DFT results

When BaSrRhO3 [C2/m] is calculated with GGA-PBEsol, the lowest ω_opt(Γ) (< 0 if imaginary) is 77.37 cm^-1. When MoZr₂B₆ [P6/mmm] is calculated with SevenNet-0 (machine-learned potential), the lowest ω_opt(Γ) (< 0 if imaginary) is 155.2 cm^-1. When ordered Hg₀.₂Zn₀.₈S₀.₆Te₀.₄ [Cm] is calculated with PET-OMat-S (machine-learned potential), the lowest ω_opt(Γ) (< 0 if imaginary) is 27.10 cm^-1. When In₂Cu₂AgNi [P3m1] is calculated with PET-OMat-S (machine-learned potential), the lowest ω_opt(Γ) (< 0 if imaginary) is 60.84 cm^-1. We ran GGA-PBEsol on Mg5Rh6Te [Cmmm] and found that its lowest ω_opt(Γ) (< 0 if imaginary) is 99.06 cm^-1. When GaNbZr [P4/nmm] is calculated with SevenNet-l3i5 (machine-learned potential), the lowest ω_opt(Γ) (< 0 if imaginary) is 82.64 cm^-1. When WRbCl₆ [R-3m] is calculated with PET-MAD-S 1.6 (machine-learned potential), the lowest ω_opt(Γ) (< 0 if imaginary) is -34.35 cm^-1. When Co₅FeZr₆ [Cmmm] is calculated with PET-OMat-S (machine-learned potential), the lowest ω_opt(Γ) (< 0 if imaginary) is 89.05 cm^-1. We ran r²SCAN on FeCr₃ [R-3m] and found that its lowest ω_opt(Γ) (< 0 if imaginary) is 165.9 cm^-1. We ran GGA-PBEsol on ordered Sr₀.₅Ca₀.₅CrO₄ [I-4m2] and found that its lowest ω_opt(Γ) (< 0 if imaginary) is 51.37 cm^-1. When Li₂RbF₃ [I4/mmm] is calculated with PET-MAD-S 1.6 (machine-learned potential), the lowest ω_opt(Γ) (< 0 if imaginary) is 114.0 cm^-1. When Pt₅V₄Ti [P4/mmm] is calculated with MACE-MPA-0 (machine-learned potential), the lowest ω_opt(Γ) (< 0 if imaginary) is 46.14 cm^-1. When Sr2HfS4 [Pbam] is calculated with GGA-PBEsol, the lowest ω_opt(Γ) (< 0 if imaginary) is 20.91 cm^-1. We ran PET-MAD-S 1.6 (machine-learned potential) on Ga₆SbAs₅ [P31m] and found that its lowest ω_opt(Γ) (< 0 if imaginary) is 60.51 cm^-1. When B₇N₄P₃ [Cm] is calculated with rVV10, the lowest ω_opt(Γ) (< 0 if imaginary) is 43.58 cm^-1. When CsAsF₄ [C2] is calculated with PET-MAD-S 1.6 (machine-learned potential), the lowest ω_opt(Γ) (< 0 if imaginary) is 63.44 cm^-1. We ran GGA-PBEsol on TaCo4Al5 [P4/mmm] and found that its lowest ω_opt(Γ) (< 0 if imaginary) is 83.62 cm^-1. We ran GGA-PBEsol on Cu₄NiCo [Cm] and found that its lowest ω_opt(Γ) (< 0 if imaginary) is 113.0 cm^-1. We ran GGA-PBEsol on Sr4HgPb2 [R-3m] and found that its lowest ω_opt(Γ) (< 0 if imaginary) is 36.91 cm^-1. We ran MACE-MPA-0 (machine-learned potential) on RhNi4 [I4/mmm] and found that its lowest ω_opt(Γ) (< 0 if imaginary) is 108.5 cm^-1. We ran GGA-PBEsol on YNbN2O [Pmc21] and found that its lowest ω_opt(Γ) (< 0 if imaginary) is 85.32 cm^-1. We ran PET-OMat-S (machine-learned potential) on Cu₄ScY₅ [P4/mmm] and found that its lowest ω_opt(Γ) (< 0 if imaginary) is 42.76 cm^-1. When CdAuKS₂ [P2/c] is calculated with PET-OMat-S (machine-learned potential), the lowest ω_opt(Γ) (< 0 if imaginary) is 42.42 cm^-1. When Cr₄W [I4/m] is calculated with GGA-PBEsol, the lowest ω_opt(Γ) (< 0 if imaginary) is 182.2 cm^-1. We ran GGA-PBEsol on MnCoAlB2 [Amm2] and found that its lowest ω_opt(Γ) (< 0 if imaginary) is 187.2 cm^-1. We ran SevenNet-0 (machine-learned potential) on Sn₄SbP₂ [R-3m] and found that its lowest ω_opt(Γ) (< 0 if imaginary) is 42.93 cm^-1. We ran GGA-PBEsol on Pd₂Sr₃Ge₄ [C2/m] and found that its lowest ω_opt(Γ) (< 0 if imaginary) is 61.50 cm^-1. We ran GGA-PBEsol on In₂AuLa₃Mg₃ [P-62m] and found that its lowest ω_opt(Γ) (< 0 if imaginary) is 59.88 cm^-1. When AgLiSO₄ [I-4] is calculated with MACE-MPA-0 (machine-learned potential), the lowest ω_opt(Γ) (< 0 if imaginary) is 68.67 cm^-1. We ran PET-MAD-S 1.6 (machine-learned potential) on ZnSr₂PAs [P2₁/m] and found that its lowest ω_opt(Γ) (< 0 if imaginary) is 54.77 cm^-1. When V₂Ta₂CN₃ [P3m1] is calculated with PET-OMat-S (machine-learned potential), the lowest ω_opt(Γ) (< 0 if imaginary) is 48.47 cm^-1. We ran GGA-PBEsol on Sn₆Au₂Mn [Immm] and found that its lowest ω_opt(Γ) (< 0 if imaginary) is 46.67 cm^-1.